Calculations on an I_Se center (site 2 of 3) in ordered TiS₀.₅Se₁.₅ in P3m1 (1 in 12) with PET-MAD-S 1.6 (machine-learned potential) (remark: doubtful: it includes the strain energy of another functional's geometry) yield a substitution energy of 0.3 eV. Calculations on As substituting for S (next to 2 Mo and 1 Sn) in SnMoS4 in Pmmn (1 in 16) with optB88-vdW (remark: doubtful: it includes the strain energy of another functional's geometry) yield a substitution energy of 1.1 eV. Calculations on an Ag_Zn center (site 1 of 2) in ZnPb₂O₃ in P4mm (1 in 4) with r2SCAN (remark: doubtful: it includes the strain energy of another functional's geometry) yield a substitution energy of 2.3 eV. Calculations on an Y_Ca center in CuCaO₂ in P4/mmm (1 in 8) with MACE-MPA-0 (machine-learned potential) yield a substitution energy of -2.0 eV. Calculations on Se substituting for As in In2GaAsSb2 in Pmn21 (1 in 4) with PBEsol yield a substitution energy of -0.1 eV. With r2SCAN, we obtain for a Ga_Fe center in FeTe in Cmme (under -2.4% of biaxial strain in the (001) plane, 1 in 16) (remark: doubtful: it includes the strain energy of another functional's geometry) a substitution energy of 0.2 eV. With LDA, we obtain for Sn substituting for Hf in ε-HfH2 in I4/mmm (1 in 16) (remark: doubtful: it includes the strain energy of another functional's geometry) a substitution energy of 4.3 eV. Calculations on a Rh_Co center in Al₄Ni₃Co in P4/mmm (1 in 4) with PBEsol yield a substitution energy of -0.8 eV. Calculations on a Sc_Hf center (next to 1 S and 5 Se) in a sheet of ZrHf₂S₂Se₄ (1 in 6) with r2SCAN (remark: doubtful: it includes the strain energy of another functional's geometry) yield a substitution energy of 0.4 eV. Calculations on a La_Li center in body-centered cubic Li (1 in 54) with LDA (remark: doubtful: it includes the strain energy of another functional's geometry) yield a substitution energy of 1.0 eV. With MACE-MPA-0 (machine-learned potential), we obtain for an In_Si center (site 2 of 3) in Ge₁₁Si₃ in Cm (1 in 9) a substitution energy of 0.7 eV. With PET-OMAD-S (machine-learned potential), we obtain for a Bi_Pb center in SnPbSSe in R3m (1 in 7) a substitution energy of 0.6 eV. With PBEsol, we obtain for Ga substituting for Al in A15 Mo3Al in Pm-3n (1 in 8) a substitution energy of 0.2 eV. With PET-MAD-S 1.6 (machine-learned potential), we obtain for a Se_As center in ordered AlSb₀.₅As₀.₅ in P-4m2 (1 in 8) a substitution energy of -0.3 eV. With PET-OMat-S (machine-learned potential), we obtain for a Cd_Al center in TaAlBa₂O₆ in P4/mmm (1 in 4) a substitution energy of 4.6 eV. Calculations on a Sb_Se center in MoSSe in P-6m2 (under +2% of biaxial strain in the (0001) plane, 1 in 8) with rev-vdW-DF2 yield a substitution energy of 1.9 eV. With PBE, we obtain for a Se_N center in Zr₂CN in R-3m (1 in 7) (remark: doubtful: it includes the strain energy of another functional's geometry) a substitution energy of 3.3 eV. With PET-OMat-S (machine-learned potential), we obtain for a Ge_Bi center (site 2 of 3) in a sheet of In₂SbBi (1 in 6) a substitution energy of 0.6 eV. With LDA, we obtain for a Se_Sb center in Ga₃PAsSb in P3m1 (1 in 4) (remark: doubtful: it includes the strain energy of another functional's geometry) a substitution energy of -0.5 eV. With r2SCAN+rVV10, we obtain for Al substituting for Sn in NaSnP in P63mc (1 in 8) a substitution energy of 0.3 eV. Calculations on a Mg_Zn center (4-fold site) in Zn₂Co₃O₈ in P6₃mc (1 in 4) with PBEsol yield a substitution energy of -2.3 eV. Calculations on Fe substituting for Ni (4-fold site) in NiGa2O4 in R3m (1 in 4) with PBE (remark: doubtful) yield a substitution energy of -1.0 eV. With PBE+D3(BJ), we obtain for a Pb_In center in thortveitite-type In₂Ge₂O₇ (1 in 6) (remark: doubtful: it includes the strain energy of another functional's geometry) a substitution energy of 1.9 eV. With rSCAN, we obtain for a Ga_Si center in SiGe₂C in P-4m2 (1 in 8) (remark: doubtful: it includes the strain energy of another functional's geometry) a substitution energy of 0.4 eV.